DFT results

Task: estimate the PET-OMAD-S+D3(BJ) (machine-learned potential) result for In$_{\mathrm{Sn}}$ in orthorhombic TiSnS$_{4}$ (Imma) (substitution level 1/6).
Answer: substitution energy E$_{sub}$ 0.50 eV